DFT results

GaAs, point defect Au<sub>Ga</sub>, charge 0, spin 1, about C3v symmetry, nucleus: Au with 4 As at 2.47 to 2.53 Å, part of the defect and with the most spin; hybrid DFT (HSE06) (remark: transition-metal guests' couplings missed their lab check; the ground state is unsure; sensitive to the k-mesh; the orbital term is left out, and may be large); ¹⁹⁷Au isotropic hyperfine coupling constant -46.2 MHz; axial hyperfine constant b of the ¹⁹⁷Au nucleus (where A∥ = a + 2b) -6.06 MHz
Si, (Mn<sub>i</sub>–Au<sub>Si</sub>) defect complex, charge -1, spin 5/2, about C3v symmetry, nucleus: Au with 4 Si at 2.33 to 2.43 Å and 1 Mn at 2.52 Å, part of the defect, 2.52 Å from the atom with the most spin; PBEsol on HSE06 geometries (remark: transition-metal guests' couplings missed their lab check; not a gapped ground state in this method; sensitive to the k-mesh); ¹⁹⁷Au isotropic hyperfine coupling constant 5.13 MHz; axial hyperfine constant b of the ¹⁹⁷Au nucleus (where A∥ = a + 2b) -0.60 MHz